compound	symmetry	case	functional	CBM depth below vacuum [eV]
LiCl (lithium chloride)	-	thin film exposing the (10-10) face, roughly 14 Å in thickness, outermost Cl sites occupied by F	DFT (PBEsol)	1.34
Na3In2CoO6	C2/m	(010) surface, 14.1 Å film	DFT (r2SCAN)	2.90